DFT results

Cl_O (next to 1 Ta and 2 W) in O4 Ta1 W1 (Cmmm) (Cl doping level: 25%) was studied in revPBE, where its density of states within about 0.4 eV of the Fermi level equals 0.393 states/eV per atom.